1. ordered CdI0.75Br0.75Cl0.5, atomically thin sheet: r²SCAN (remark: doubtful) electron affinity χ 3.61 eV
2. In6AsP2Sb3 (P31m), (10-10) surface, 20.1 Å film: WC electron affinity χ 4.31 eV
3. Na2LiGa3S3Se3(10-10) slab (P31m), 11.1 Å slab: HSE06@PBE (remark: doubtful: the cells may differ in a second way, such as a distortion that only some of them made, so their differences needn't come from the stated change) electron affinity χ 3.63 eV
4. corundum-type Ga2O3(0001) slab, 4.5 Å slab: optB86b-vdW electron affinity χ 4.02 eV; vs lab value: Ga2O3 (C2/m): electron affinity 4 eV
5. NiNbO4 (P2/c), (001) surface, 7.5 Å film: GGA-PBEsol electron affinity χ 6.63 eV
6. vacancy-ordered double perovskite Rb2TiCl6 (Fm-3m), (111) surface, 5.7 Å film: LDA electron affinity χ 4.75 eV
7. ordered PbS0.75Se0.25(11-20) slab (R-3m), 8.6 Å slab: GGA-PBE electron affinity χ 3.33 eV
8. AlSb(1 1 0) slab, 10.8 Å slab: HSE electron affinity χ 4.17 eV; vs lab value: electron affinity 3.65 eV (single crystal, (110) face, photoelectric threshold minus gap)
9. GaAlNAs(11-20) slab (R3m), 7.2 Å slab: GGA-PBEsol electron affinity χ 4.66 eV
10. ordered MoSe0.5S1.5 (Cm), atomically thin sheet, 2-layer: HSE (remark: doubtful) electron affinity χ 3.96 eV
11. CrSBr, atomically thin sheet: HSE03 electron affinity χ 5.30 eV
12. Al5P4As (I-4), (100) surface, 17.4 Å film: HSE06@PBE electron affinity χ 4.42 eV